Calculated properties

We ran r²SCAN+U on PbCuAsO4 (P-1) and found that its bulk modulus is 31 GPa. We ran HSE06 with spin-orbit coupling where it matters, over all directions on orthorhombic TiLa2O5 (carriers: electrons) and found that its mean electron effective mass is 2.47 electron masses. We ran r²SCAN+rVV10 on Ca3LiTe4 (No. 221) (wavelength: 633, thickness: 10) and found that its contrast of the reflectance between polarisations at 633 nm is 0 points. We ran HSE06 hybrid DFT on NiBi2O6 (No. 136) and found that its free path beyond which half of the heat is carried at 300 K by the Boltzmann equation in HSE06 is 56.6 nm and its share of the heat-carrying phonons' scattering that is by four-phonon collisions at 300 K by the Boltzmann equation in HSE06 is 4.7 %. When AuSi (Cmcm) is calculated with r²SCAN+rVV10, the net magnetic moment is 0.00 μB per atom. When GaNb3N4 (Pm-3m) is calculated with r2SCAN meta-GGA, the largest atomic moment is 0.25 μB, the magnetisation is 0.00 T, the size of the spin polarisation at Fermi level is 0.00 % and the lead of parallel spins over the best other order is -8 meV per magnetic atom. When BN (No. 42) is calculated with r²SCAN, static, by perturbation theory, the largest static d for like polarisations is 14.59 pm/V and the powder-averaged static d is 9.986 pm/V. When GaEr4S2 (No. 63) is calculated with phonons alone in r²SCAN, at 300 K, the mean free path of electrons at 300 K in r2SCAN is 2.9 nm. When V6Ca10O25 (No. 174) is calculated with HSE06 hybrid DFT, the theoretical least direct gap is 3.81 eV. When AlAuTe2 (No. 122) is calculated with G0W0 from r²SCAN (with r²SCAN's spin-orbit coupling added), the theoretical least direct gap by G0W0 with spin-orbit coupling is 1.20 eV and the theoretical excess of the least direct gap over the band gap by G0W0 with spin-orbit coupling is 0.00 eV. We ran r2SCAN meta-GGA on Ti2Ba3O7 (No. 42) and found that its density is 5.95 g/cm³, its energy above competing phases is 6 meV/atom and its cohesive energy is 6.27 eV/atom. Measurements on GaAs (F-43m) find a thermal conductivity of 0.46 W/(cm K), or 46 W/(m K) (high resistivity). We ran DFT (PBEsol) on zinc blende GaAs (temperature: 300) and found that its lattice thermal conductivity along c at 300 K by the Boltzmann equation in PBEsol is 38.04 W/(m K). We ran Meep, on r²SCAN on fcc Al and found that its contrast of the mask's dense lines is 93.9 % and its mask's difference in best focus between two pitches is 19.3 nm. When Pd2Se (No. 62) is calculated with r²SCAN+rVV10, the density is 9.87 g/cm³, the energy above competing phases is 94 meV/atom, the cohesive energy is 4.05 eV/atom and the states at Fermi level is 0.56 per eV per atom. We ran r2SCAN meta-GGA on Ag2CdSiSe2S2 (C2) and found that its electronic permittivity is 6.47, its lowest optical vibration at Γ is 32 cm⁻¹, its highest vibration at Γ, with the longitudinal shift is 519 cm⁻¹ and its polar coupling factor 1/ε∞ − 1/ε0 is 0.0511. We ran r2SCAN meta-GGA on La3Ca2N4 (No. 12) and found that its transmittance of daylight through a film 10 nm thick is 58 %, its plasmonic quality −ε1/ε2 at 633 nm is 0.00, its reflectance at 633 nm is 27 % and its contrast of the reflectance between polarisations at 633 nm is 7 points. We ran HSE06 hybrid DFT on ScRbO2 (No. 166) (temperature: 300) and found that its lattice thermal conductivity along c at 300 K by the Boltzmann equation in HSE06 is 5.93 W/(m K). When ZrSrNaSbO6(100) surface (No. 216) is calculated with r2SCAN meta-GGA (remark: may be polar), the surface energy is 1.34 J/m². We ran r2SCAN meta-GGA on LaCN2F (No. 63) and found that its lattice thermal conductivity in its best direction at 300 K by the Boltzmann equation in r2SCAN is 3.25 W/(m K). When ZnMnCr4S8 (F-43m) is calculated with Boltzmann equation in r²SCAN (remark: without scattering by spins), the ratio of the best direction's lattice thermal conductivity to the worst's at 300 K by the Boltzmann equation in r2SCAN is 1.00, the lattice thermal conductivity in its worst direction at 300 K by the Boltzmann equation in r2SCAN is 17.07 W/(m K) and the mean lattice thermal conductivity in r2SCAN at 300 K is 17.1 W/(m K). We ran derived from AMSET without the carriers' screening of phonons (r²SCAN's bands fitted to HSE06's, with spin-orbit coupling), and from the phonons' Boltzmann equation (r²SCAN) on chalcopyrite MgSiAs2 and found that its peak figure of merit with electrons at 900 K for the lattice scaled from 300 K is 0.303. When MoTeSe (No. 164) is calculated with rev-vdW-DF2, the net magnetic moment is 0.00 μB per atom. When Al2SrSb2O7 (No. 155) is calculated with r²SCAN+rVV10, the net magnetic moment is 0.00 μB per atom. We ran r²SCANh on Sn2Tb2O7 (No. 227) (remark: 4f levels left out) and found that its theoretical least direct gap is 4.53 eV.